Simulation summary

[transition-state theory on PBEsol with r2SCAN+rVV10's prefactor] Ir/Cu(110) (single adatom, 1.5% biaxial tensile strain) (remark: not checked against measurements; the adatom is metastable, as it's lower once it enters or rearranges the surface; the prefactor is assumed, and may be tenfold off): k_ex per path, adatom ↔ surface atom (T = 25 °C) = 7.6e+06 s⁻¹, k_ex per path, adatom ↔ surface atom (T = 100 °C) = 9.3e+07 s⁻¹, k_ex per path, adatom ↔ surface atom (T = 250 °C) = 1.6e+09 s⁻¹, k_ex per path, adatom ↔ surface atom (T = 400 °C) = 8e+09 s⁻¹
[r2SCAN ΔSCF on r2SCAN+rVV10 geometries] hydroxylated (-111) face of monoclinic-phase ZrO2 bearing 4.5 bridging OH groups per square nanometer, C atom (in C9H24N3Zr; bonded to 2 H, N and C; one of 3 alike) of the adsorbed product of the step O-H* + Zr(NEtMe)4 → O-Zr(NEtMe)3* + HNEtMe, surface coverage 0.75 nm⁻² (remark: its lab check passed, but had no case like this; the product may have lower forms): E_B(C 1s) (adsorbate-free surface E_vac = 0, calibrated to one experimental line) = 290.16 eV
[harmonic transition-state theory on optB88-vdW//rev-vdW-DF2] splitting of Co(CH2CCH2)(CO)3* into co-products Co(CO)3* and CH2CCH2* on the (0001) face of cobalt (remark: the same calculation in rev-vdW-DF2 missed its lab check on barriers): log10 of the forward rate constant in s⁻¹ at 200 °C = 9.2, log10 of the forward rate constant in s⁻¹ at 300 °C = 9.9, log10 of the forward rate constant in s⁻¹ at 400 °C = 10.4
[r2SCAN+rVV10] epitaxial Zn strained to the in-plane lattice of Au(110), 3 ML (remark: two layers have merged into one denser, buckled layer): WF = 4.18 eV, nearest-neighbour distance between first-layer atoms and substrate Au atoms = 2.58 Å, Bader partial charge per atom in the first layer = 0.39 e, surface-layer spin moment per atom, magnitude, from Hirshfeld analysis = 0.00 μ_B
[DD-RSH-CAM] 3C-carborundum, substitutional yttrium on the silicon site (remark: this method missed its lab check): (+1/0) CTL above the VBM = 0.57 eV, (+1/0) CTL below the CBM = 1.88 eV, (0/−1) CTL above the VBM = 1.11 eV, (0/−1) CTL below the CBM = 1.33 eV
[r²SCAN] amorphous In-Ga-Zn oxide (In:Ga:Zn = 4:2:3), O atom (neighbours Zn at 1.98 Å (which has 4 O), In at 2.06 Å (4 O), In at 2.18 Å (6 O), In at 2.20 Å (6 O); 3.22 Å from the defect) at an O vacancy (charge +1; the missing O was bonded to 3 In and 1 Zn; nearest metals Zn at 2.0 Å, In at 2.1 Å, In at 2.5 Å, In at 3.0 Å and Zn at 3.6 Å) (remark: not checked against measurements; a learned potential made the glass; it may ionize in a larger cell; this form is never the stable one in HSE06): oxygen-17 isotropic hyperfine coupling (HFC) = -34.3 MHz, ¹⁷O hyperfine tensor eigenvalue closest to zero = -27.6 MHz, ¹⁷O hyperfine tensor eigenvalue of second-largest magnitude = -27.9 MHz, ¹⁷O HFC tensor principal value of greatest magnitude = -47.3 MHz
[rev-vdW-DF2] a single Zn adatom on bare TiN(111), ending in Ti: nearest-neighbour distance to Ti at the preferred adsorption site = 2.66 Å, adsorption height at the most stable site, measured from the clean surface's topmost atom = 1.99 Å, Bader charge q in the most favorable site = -0.47 e, adatom local spin magnetic moment, magnitude, by Hirshfeld analysis at the energetically most favorable site = 0.01 μ_B
[HSE06 (partly with r2SCAN force constants) + T-matrix and Boltzmann transport] corundum (aluminum(III) oxide), substitutional beryllium on the aluminum site, 1×10²⁰ cm⁻³ defects in the -1 charge state, Be displaced from the lattice site on relaxation, without phonon–carrier scattering (remark: the same calculation in r2SCAN missed its lab check on dopants that give free carriers; the defect's scattering is probably a little low): average rate of phonon scattering by defects at 2 THz from bond-stiffness changes alone = 0.25 ns⁻¹, average rate of phonon scattering by defects at 3 THz from bond-stiffness changes alone = 1.8 ns⁻¹, average rate of phonon scattering by defects at 4 THz from bond-stiffness changes alone = 66 ns⁻¹, average rate of phonon scattering by defects at 6 THz from bond-stiffness changes alone = 42 ns⁻¹, average rate of phonon scattering by defects at 8 THz from bond-stiffness changes alone = 65 ns⁻¹, average rate of phonon scattering by defects at 12 THz from bond-stiffness changes alone = 94 ns⁻¹
[TASK] CsCl-type RhMg in Pm-3m, no. 221 (remark: not checked against measurements): ρλ at constant λ = 7.72 ×10⁻¹⁶ Ω m²
[r2SCAN+rVV10//rev-vdW-DF2] AlH3(N(CH3)3) adsorbed on Al/Ir-terminated IrAl(110) (remark: the same calculation in rev-vdW-DF2 missed its lab check on binding energies): adsorption Gibbs free energy ΔG_ads(T, p) at T = 200 °C and p = 10 Pa, harmonic approximation = -2.92 eV, adsorption Gibbs free energy ΔG_ads(T, p) at T = 300 °C and p = 10 Pa, harmonic approximation = -2.66 eV, adsorption Gibbs free energy ΔG_ads(T, p) at T = 400 °C and p = 10 Pa, harmonic approximation = -2.41 eV
[LDA] lutetium-doped wurtzite GaN (33.3% of cation sites), stress-free, Ga32Lu16N48 SQS supercell, one configuration (remark: not checked against measurements): unit-cell dimension a = 3.327 Å, cell length c = 5.216 Å
[r²SCAN] Al3YN4 in Cm, no. 8, substitutional copper on the aluminum site, atomically ordered alloy, substitution at the 2a Wyckoff site, 4 neighbouring N atoms, average site–N distance 1.96 Å: Bader charge of the Cu atom in charge state +4 = 0.78 e, Bader charge of the Cu atom in charge state +3 = 0.71 e, Bader charge of the Cu atom in charge state -1 = 0.76 e, Bader charge of the Cu atom in charge state -2 = 0.43 e
[PBE0-D3(BJ) on r2SCAN+rVV10 geometries] FSG dielectric (SiOF) with [F] = 7 at.% (Si36F8O68), reaction Si-F + NH3 → Si-NH2 + HF of one molecule with one Si-F bond, at one typical bond of length 1.58 Å, where the Si under attack is bound to F at 1.58 Å and three O at 1.60, 1.62 and 1.62 Å, and the departing F to 1 Si (remark: the same calculation in r2SCAN+rVV10 missed its lab check on reaction energies; the glass is a bond-switching model): ΔE_rxn (vs. free molecule + empty glass, by-product removed to the gas phase, negative = favourable) = 0.70 eV
[r2SCAN+rVV10] hydrogenated silicon nitride glass (SiN:H, H atomic fraction 20%) represented by Si44N62H26, reaction Si-N + CH3OH → Si-OCH3 + H-N of one molecule with one Si-N bond, prior to adsorption, one representative bond of length 1.76 Å between the Si to be attacked (bound to 4 N) and the leaving N (bound to 3 Si, at 120° and 122° to the bond) (remark: the glass is a bond-switching model): Bader charge on the attacked Si atom = 3.08 e, QTAIM charge of the leaving N atom = -2.30 e
[r²SCAN] amorphous multicomponent oxide with In, Ga and Zn cations in a mole ratio of 2:1:1, In atom (bonded to 5 O; 2.69 Å from the defect) at interstitial H (charge +1; as a hydroxyl; nearest metals Zn at 2.4 Å, Ga at 2.5 Å, In at 2.7 Å, Zn at 2.8 Å and Ga at 3.1 Å) (remark: such values missed their lab check, which had only other elements; a learned potential made the glass): ¹¹⁵In NQCC (C_Q) = -473 MHz, EFG asymmetry parameter η = 0.51
[r2SCAN-D4//ωB97X-D3(BJ)] gas-phase dissociative ionization e⁻ + ZnCl(OiPr) → ZnCl + OiPr⁺ (rearranged) + 2 e⁻ (remark: not checked against measurements): thermochemical threshold at 0 K = 9.13 eV